Calculated properties

ZrPt<sub>2</sub>Se<sub>4</sub>Te<sub>2</sub> (space group Cm), sheet, 2 ML by HLE17 (remark: doubtful) => work function φ 6.29 eV
Ni<sub>6</sub>TiSiGe<sub>3</sub> (space group P-6m2) by r²SCAN => E<sub>f</sub> -0.42 eV/atom
Mg2IrSi2 (space group P4/mbm), (100) surface, 15.5 Å film by r2SCAN+SOC => density of states N(E) averaged over approximately E<sub>F</sub> ± 0.2 eV 0.359 states/eV per atom
Nb<sub>3</sub>Mo<sub>9</sub>S<sub>6</sub>As<sub>2</sub>Se<sub>16</sub> (space group Cm), far configuration by GGA-PBEsol => density of states N(E) averaged over approximately E<sub>F</sub> ± 0.4 eV 0.440 states/eV per atom
ScAu<sub>4</sub>Zn<sub>3</sub> (space group P4/mmm), Vac<sub>Sc</sub><sup>×</sup>, 32 atoms per supercell, pure elements as reference by HSE (remark: doubtful: it includes the strain energy of another functional's geometry) => E<sub>form</sub> 2.55 eV
W<sub>2</sub>Cr(001) (space group Cmcm), 6.5 Å thick layer by DFT-LDA => calculated band-gap energy 0.00 eV
La<sub>2</sub>YRhPd<sub>2</sub>Sn<sub>3</sub>(010) (space group Amm2), 6.5 Å thick layer by BEEF-vdW => work function φ 2.91 eV
TiPtAu(110) (space group I4mm), 7.1 Å thick layer by HSE => calculated band-gap energy 0.00 eV
YRh<sub>7</sub> (space group Fm-3m), Ru<sub>Rh</sub> (next to 12 Rh), 1 in every 28 substituted by DFT-LDA (remark: doubtful: it includes the strain energy of another functional's geometry) => substitution energy 0.04 eV
PtHg (space group P4/mmm), (110) surface, 12.6 Å film by HSE => calculated band-gap energy 0.00 eV
ordered Ta<sub>0.5</sub>Nb<sub>0.5</sub>C (space group I4<sub>1</sub>/amd) by GGA-PBEsol => elastic modulus C<sub>33</sub> 758.5 GPa, elastic modulus C<sub>44</sub> 183.5 GPa, VRH Poisson's ratio 0.219, longitudinal acoustic velocity (polycrystalline average) 7.543 km s⁻¹, transverse sound velocity v<sub>t</sub> of the polycrystalline aggregate 4.526 km s⁻¹, Debye temperature from elastic wave velocities 670.6 K
Mg<sub>8</sub>Pd<sub>2</sub>Sn<sub>3</sub> (space group Cmmm), Vac<sub>Mg</sub><sup>×</sup> (7-fold site), 26 atoms per supercell, pure elements as reference by DFT-LDA => E<sub>form</sub> 1.33 eV
Mg<sub>2</sub>Ir<sub>3</sub>Zn<sub>3</sub> (space group Amm2) by HSE => density of states N(E) averaged over approximately E<sub>F</sub> ± 0.2 eV 0.298 states/eV per atom
CaCo<sub>2</sub>Si<sub>2</sub>N(100) (space group I4/mmm), 3.7 Å thick layer by r²SCAN => surface energy 1.80 J/m²
Rb<sub>2</sub>TiF<sub>5</sub>(100) (space group Immm), 10.0 Å thick layer by r²SCAN => ionisation energy 1.81 eV
InGaAl2P4 (space group R3m), neutral P vacancy (next to 1 Al and 3 In), 32-atom cell by PBE0 => calculated HOMO-LUMO gap 0.000 eV